Simulation summary

An O atom (bonded to 2 In and 1 Ga; 2.75 Å from the defect) at interstitial H (charge -1; as H on metal; nearest metals Ga at 1.7 Å, In at 2.0 Å, In at 2.7 Å, Ga at 3.1 Å and Ga at 3.1 Å) in non-crystalline InGaZnO₄ formed by cooling at 270 kelvin per picosecond was studied in r²SCAN (remark: not checked against measurements; a learned potential made the glass; usually not the lowest form at this charge; without the cell's charged background, about 0.2 eV higher per unit of positive charge; with the core hole its sign may differ), where its initial-state O 1s core-level shift (CLS) from the mean O binding energy in the defect-free film equals 0.31 eV and its O 1s binding energy shift without final-state effects, relative to the same atom in the absence of the defect equals 0.05 eV.